DFT results

1. InGa2Sb3 in Imm2, at 1 GPa: PET-MAD-S 1.6 (machine-learned potential) Hill shear modulus 25.87 GPa, Hill-averaged Young's modulus 66.20 GPa, Hill-averaged Poisson ratio 0.279, longitudinal sound speed in the polycrystalline material 3.858 km/s, transverse acoustic velocity v_T in polycrystalline form 2.135 km/s, Debye temperature from elastic constants 227.4 K
2. Bi3Zr5P in P6_3/mcm, #193: MACE-MPA-0 (machine-learned potential) Hill shear modulus 65.35 GPa, Hill-averaged Young's modulus 162.2 GPa, elastic stiffness coefficient c11 207.3 GPa, elastic stiffness coefficient c12 72.61 GPa, elastic stiffness coefficient c13 61.78 GPa, elastic stiffness coefficient c33 148.8 GPa
3. In2CTe in R-3m, #166: PET-OMAD-S (machine-learned potential) Hill shear modulus 29.40 GPa, Hill-averaged Young's modulus 78.59 GPa, elastic stiffness coefficient c11 130.6 GPa, elastic stiffness coefficient c12 60.94 GPa, elastic stiffness coefficient c13 54.39 GPa, elastic stiffness coefficient c33 122.3 GPa
4. InZn8Y2Ag in Pmmm, #47: PET-MAD-S 1.6 (machine-learned potential) Hill shear modulus 41.27 GPa, Hill-averaged Young's modulus 105.5 GPa, Hill-averaged Poisson ratio 0.278, longitudinal sound speed in the polycrystalline material 4.329 km/s, transverse acoustic velocity v_T in polycrystalline form 2.401 km/s, Debye temperature from elastic constants 304.6 K
5. rutile (titanium(IV) oxide): PBE Hill shear modulus 107.4 GPa, Hill-averaged Young's modulus 275.4 GPa, elastic stiffness coefficient c11 255.5 GPa, elastic stiffness coefficient c12 175.0 GPa, elastic stiffness coefficient c13 151.9 GPa; vs measured: shear modulus 115 GPa (rutile), Young's modulus 282 GPa (rutile, polycrystal, 298 K), C11 271.43 GPa (rutile, single crystal, 298 K), C12 176 GPa (rutile, single crystal, 293 K), C13 149 GPa (rutile, single crystal, 293 K)
6. Cd3Hg3SeTe5 in P3m1, #156: PET-OMat-S (machine-learned potential) Hill shear modulus 13.06 GPa, Hill-averaged Young's modulus 34.74 GPa, elastic stiffness coefficient c11 53.06 GPa, elastic stiffness coefficient c12 28.16 GPa, elastic stiffness coefficient c13 21.22 GPa, elastic stiffness coefficient c33 59.20 GPa
7. 2H-metallic silver: PET-OMAD-S (machine-learned potential) Hill shear modulus 40.89 GPa, Hill-averaged Young's modulus 109.6 GPa, elastic stiffness coefficient c11 174.0 GPa, elastic stiffness coefficient c12 89.49 GPa, elastic stiffness coefficient c13 80.68 GPa, elastic stiffness coefficient c33 183.3 GPa; vs measured: Ag (Fm-3m): Young's modulus 78 GPa (approximate); Ag (fcc, Fm-3m): shear modulus 30 GPa
8. Hf3CoNi2P3 in Amm2: PET-OMat-S (machine-learned potential) Hill shear modulus 72.63 GPa, Hill-averaged Young's modulus 191.9 GPa
9. Sc2ZnSe2Te2 in C2, #5: SevenNet-l3i5 (machine-learned potential) Hill shear modulus 9.91 GPa, Hill-averaged Young's modulus 26.09 GPa, Hill-averaged Poisson ratio 0.317, longitudinal sound speed in the polycrystalline material 2.984 km/s, transverse acoustic velocity v_T in polycrystalline form 1.546 km/s, Debye temperature from elastic constants 161.4 K
10. ordered K0.5Na0.5LiSe in P4mm, #99: PBE+D3(BJ) Hill shear modulus 16.29 GPa, Hill-averaged Young's modulus 41.42 GPa, elastic stiffness coefficient c11 62.78 GPa, elastic stiffness coefficient c12 9.94 GPa, elastic stiffness coefficient c13 21.88 GPa
11. 2H-germanium: r²SCAN Hill shear modulus 54.08 GPa, Hill-averaged Young's modulus 129.3 GPa, elastic stiffness coefficient c11 150.9 GPa, elastic stiffness coefficient c12 37.26 GPa, elastic stiffness coefficient c13 22.13 GPa, elastic stiffness coefficient c33 171.2 GPa; vs measured: Ge (Fd-3m): shear modulus 55 GPa (polycrystal, 298 K), Young's modulus 138 GPa
12. InGaAlP3 in P3m1, on the lattice of InGaAlAs3: SevenNet-0 (machine-learned potential) Hill shear modulus 31.16 GPa, Hill-averaged Young's modulus 72.10 GPa, elastic stiffness coefficient c11 77.33 GPa, elastic stiffness coefficient c12 13.67 GPa, elastic stiffness coefficient c13 12.58 GPa, elastic stiffness coefficient c33 83.04 GPa